Computed values

Crystal	Space group	Case	Functional	Remark	Result
Co4Fe8O30P3V3	C2, No. 5	-	r2SCAN+U	-	E_f -1.96 eV atom⁻¹
AgBSe3Zn	I2_12_12_1, No. 24	-	r2SCAN+rVV10	-	E_f -0.35 eV atom⁻¹
O8Ru3	Pmna, No. 53	-	r2SCAN	-	bulk modulus 190 GPa
GaO4Sc3	P-3, No. 147	-	r2SCAN	-	crystal density 4.35 g/cc; signed distance to the hull of all other phases (positive above) 82 meV per atom; crystal binding energy relative to isolated atoms 6.50 eV atom⁻¹; density of states at the Fermi level 0.07 per eV per atom
BaReO3	Pm-3m	(310) surface	r2SCAN	-	VBM depth below vacuum 3.39 eV
Co3MgZn2	P3m1, No. 156	-	r2SCAN	-	E_f -0.05 eV atom⁻¹
Co2Zr	P6_3/mmc, No. 194	-	r2SCAN	-	computed energy gap 0.00 eV
O5SnV2	P6_3/mmc, No. 194	-	r2SCAN+U+rVV10	-	crystal density 5.61 g/cc; signed distance to the hull of all other phases (positive above) 262 meV per atom; density of states at the Fermi level 0.13 per eV per atom
InMgO2	I4/mmm, No. 139	-	r2SCAN	-	crystal density 5.06 g/cc; signed distance to the hull of all other phases (positive above) 42 meV per atom; crystal binding energy relative to isolated atoms 4.67 eV atom⁻¹
CaMg3Nb5	P4/nmm, No. 129	-	r2SCAN	-	mean atomic volume 21.4 Å³ per atom
AgAu6Ba2	P2/m, No. 10	-	r2SCAN	-	crystal density 11.53 g/cc; signed distance to the hull of all other phases (positive above) 31 meV per atom; crystal binding energy relative to isolated atoms 3.60 eV atom⁻¹; density of states at the Fermi level 0.33 per eV per atom
W3B	R-3c	-	r2SCAN	-	E_f 0.11 eV atom⁻¹
CaOTi	P-3m1, No. 164	-	r2SCAN	-	crystal density 3.68 g/cc; crystal binding energy relative to isolated atoms 4.98 eV atom⁻¹; density of states at the Fermi level 0.464 per eV per atom
CuSi3	R-3m, No. 166	-	r2SCAN	-	crystal density 3.45 g/cc; signed distance to the hull of all other phases (positive above) 184 meV per atom; crystal binding energy relative to isolated atoms 4.32 eV atom⁻¹; density of states at the Fermi level 0.18 per eV per atom
FeGeS2	Pmn21	-	r2SCAN+rVV10	-	E_f -0.36 eV atom⁻¹
N4TiV3	Cmmm, No. 65	ISPIN = 1	r2SCAN	-	E_f -1.35 eV atom⁻¹
CFe2SnTh	Cmcm, No. 63	-	r2SCAN	-	net magnetization 0.00 μ_B/atom
La2FeS4	P21/m	-	r2SCAN+rVV10	-	maximum magnetic moment on an individual atom 3.13 μB; saturation magnetisation μ_0M_s 0.00 T; ferromagnetic stabilization energy relative to the lowest competing magnetic order -83 meV per magnetic atom
C2MnNb2	P-3m1, No. 164	-	r2SCAN	-	mean atomic volume 12.3 Å³ per atom
GaSnSb	P63/mmc	-	r2SCAN+rVV10	-	bulk modulus 49 GPa
FeO3Pr perovskite	-	-	a study of an altermagnet's splitting in HSE06 (with r2SCAN+U's k-mesh correction)	from a coarse k-mesh	HSE06 mean altermagnetic band splitting 0.011 eV
BeN4V3	P6_3mc, No. 186	-	r2SCAN	the magnetic order is undecided	maximum magnetic moment on an individual atom 0.44 μB; saturation magnetisation μ_0M_s 0.13 T; modulus of the electron spin polarization P(EF) 52 %; ferromagnetic stabilization energy relative to the lowest competing magnetic order 0.0 meV per magnetic atom
Al3Pt2V	P-3m1, No. 164	-	r2SCAN	-	E_f -0.90 eV atom⁻¹
Ga2Pt2Te5	P-3m1, No. 164	ISPIN = 1	r2SCAN+rVV10	-	mean atomic volume 26.8 Å³ per atom